First-principles data

With ωB97M-V//ωB97X-D3(BJ), we obtain for the gas-phase dissociation Zn(dmae) → Zn + dmae (dmae: 2-dimethylaminoethoxo) (remark: not checked against measurements) a bond dissociation energy (BDE) at 0 K of 1.61 eV.
Calculations on the unimolecular decomposition of LaF3(g) to LaF2(g) and F(g) with CCSD(T)//ωB97X-D3(BJ) (remark: not checked against measurements) yield a bond dissociation energy (BDE) at 0 K of 6.66 eV.
With PBE0-D3(BJ)//ωB97X-D3(BJ), we obtain for the gas-phase dissociation Ni(C2H4)(CO)3 → Ni(CO)3 + C2H4 (remark: not checked against measurements) a bond dissociation energy (BDE) at 0 K of 0.70 eV.
With r2SCAN-D4//ωB97X-D3(BJ), we obtain for the gas-phase dissociation GeHMe2Cl → GeHMeCl + CH3 (remark: not checked against measurements) a bond dissociation energy (BDE) at 0 K of 3.13 eV.
Calculations on the unimolecular decomposition of InH2(OH)(g) to InH(OH)(g) and H(g) with CCSD(T)//ωB97X-D3(BJ) (remark: not checked against measurements) yield a bond dissociation energy (BDE) at 0 K of 2.95 eV.
With CCSD(T)//ωB97X-D3(BJ), we obtain for the gas-phase diatomic PtF dissociating to Pt + F (remark: not checked against measurements; a ground state's spin is unsure) a bond dissociation energy (BDE) at 0 K of 3.45 eV.
Calculations on the gas-phase dissociation Te(SH)2 → Te(SH) + SH with CCSD(T)//ωB97X-D3(BJ) (remark: not checked against measurements) yield a bond dissociation energy (BDE) at 0 K of 2.14 eV.
Calculations on the gas-phase dissociation YCl2Br → YClBr + Cl with PBE0-D3(BJ)//ωB97X-D3(BJ) (remark: not checked against measurements) yield a bond dissociation energy (BDE) at 0 K of 5.24 eV.
With CCSD(T)//ωB97X-D3(BJ), we obtain for the reaction WO2(OH)2(g) → WO2(OH)(g) + OH(g) (remark: not checked against measurements) a bond dissociation energy (BDE) at 0 K of 5.09 eV.
Calculations on the gas-phase dissociation MoOF2 → MoOF + F with B2GP-PLYP-D3(BJ)//ωB97X-D3(BJ) (remark: not checked against measurements) yield a bond dissociation energy (BDE) at 0 K of 5.54 eV.
With PBE0-D3(BJ)//ωB97X-D3(BJ), we obtain for the gas-phase dissociation SiH3(NEtMe) → SiH3 + NEtMe (remark: not checked against measurements) a bond dissociation energy (BDE) at 0 K of 3.57 eV.
With CCSD(T)//ωB97X-D3(BJ), we obtain for the gas-phase dissociation GaMe2(iPr) → GaMe(iPr) + CH3 (remark: not checked against measurements) a bond dissociation energy (BDE) at 0 K of 3.24 eV.
With ωB97M-V//ωB97X-D3(BJ), we obtain for the gas-phase dissociation RhCp(CO)(PF3) → RhCp(PF3) + CO (remark: not checked against measurements; far from the other functionals; a ground state's spin is unsure) a bond dissociation energy (BDE) at 0 K of 2.21 eV.
Calculations on the gas-phase diatomic PdCl dissociating to Pd + Cl with B2GP-PLYP-D3(BJ)//ωB97X-D3(BJ) (remark: not checked against measurements) yield a bond dissociation energy (BDE) at 0 K of 2.76 eV.
Calculations on the gas-phase dissociation BMe2(OtBu) → BMe(OtBu) + CH3 with PBE0-D3(BJ)//ωB97X-D3(BJ) (remark: not checked against measurements) yield a bond dissociation energy (BDE) at 0 K of 4.10 eV.
Calculations on the reaction ZrF4(AsH3)(g) → ZrF4(g) + AsH3(g) with r2SCAN-D4//ωB97X-D3(BJ) (remark: not checked against measurements) yield a bond dissociation energy (BDE) at 0 K of 0.27 eV.
With B2GP-PLYP-D3(BJ)//ωB97X-D3(BJ), we obtain for the gas-phase dissociation AlH2(hmds) → AlH(hmds) + H (hmds: bis(trimethylsilyl)amido) (remark: not checked against measurements) a bond dissociation energy (BDE) at 0 K of 3.53 eV.
Calculations on the unimolecular decomposition of SbCl2(SH)(g) to SbCl(SH)(g) and Cl(g) with CCSD(T)//ωB97X-D3(BJ) (remark: not checked against measurements) yield a bond dissociation energy (BDE) at 0 K of 3.34 eV.
With B2GP-PLYP-D3(BJ)//ωB97X-D3(BJ), we obtain for the unimolecular decomposition of WF5(g) to WF4(g) and F(g) (remark: not checked against measurements) a bond dissociation energy (BDE) at 0 K of 4.64 eV.
With ωB97M-V//ωB97X-D3(BJ), we obtain for the unimolecular decomposition of FeF3(g) to FeF2(g) and F(g) (remark: not checked against measurements; unsure, as CCSD(T) disagrees) a bond dissociation energy (BDE) at 0 K of 3.37 eV.
Calculations on the unimolecular decomposition of CoHF2(g) to CoF2(g) and H(g) with B2GP-PLYP-D3(BJ)//ωB97X-D3(BJ) (remark: not checked against measurements; spin-contaminated) yield a bond dissociation energy (BDE) at 0 K of 0.89 eV.
With PBE0-D3(BJ)//ωB97X-D3(BJ), we obtain for the gas-phase dissociation GeMe3Cl → GeMe3 + Cl (remark: not checked against measurements) a bond dissociation energy (BDE) at 0 K of 4.45 eV.
Calculations on the gas-phase dissociation ZnMe(NEtMe) → ZnMe + NEtMe with r2SCAN-D4//ωB97X-D3(BJ) (remark: not checked against measurements) yield a bond dissociation energy (BDE) at 0 K of 2.81 eV.
With PBE0-D3(BJ)//ωB97X-D3(BJ), we obtain for the gas-phase dissociation TiCl2(NMe2) → TiCl2 + NMe2 (remark: not checked against measurements) a bond dissociation energy (BDE) at 0 K of 3.39 eV.
With ωB97M-V//ωB97X-D3(BJ), we obtain for the loss of one Au atom from Au(C2H4) to give C2H4 in the gas phase (remark: not checked against measurements) a bond dissociation energy (BDE) at 0 K of 0.45 eV.
Calculations on the unimolecular decomposition of CCl2I2(g) to CCl2I(g) and I(g) with r2SCAN-D4//ωB97X-D3(BJ) (remark: not checked against measurements) yield a bond dissociation energy (BDE) at 0 K of 1.38 eV.
With ωB97M-V//ωB97X-D3(BJ), we obtain for the gas-phase dissociation GeMe2 → GeMe + CH3 (remark: not checked against measurements; a structure keeps a stray imaginary mode) a bond dissociation energy (BDE) at 0 K of 2.73 eV.
With B2GP-PLYP-D3(BJ)//ωB97X-D3(BJ), we obtain for the unimolecular decomposition of SiClBr2I(g) to SiClBr2(g) and I(g) (remark: not checked against measurements) a bond dissociation energy (BDE) at 0 K of 2.99 eV.
Calculations on the unimolecular decomposition of RhFCl(g) to RhCl(g) and F(g) with B2GP-PLYP-D3(BJ)//ωB97X-D3(BJ) (remark: not checked against measurements) yield a bond dissociation energy (BDE) at 0 K of 3.90 eV.
Calculations on the gas-phase dissociation WO(OMe) → W(OMe) + O with PBE0-D3(BJ)//ωB97X-D3(BJ) (remark: not checked against measurements; a ground state's spin is unsure) yield a bond dissociation energy (BDE) at 0 K of 7.76 eV.
With PBE0-D3(BJ)//ωB97X-D3(BJ), we obtain for the gas-phase dissociation InMe2(OSiMe3) → InMe2 + OSiMe3 (remark: not checked against measurements) a bond dissociation energy (BDE) at 0 K of 4.03 eV.
With PBE0-D3(BJ)//ωB97X-D3(BJ), we obtain for the gas-phase dissociation TeCl(OMe) → Te(OMe) + Cl (remark: not checked against measurements) a bond dissociation energy (BDE) at 0 K of 2.76 eV.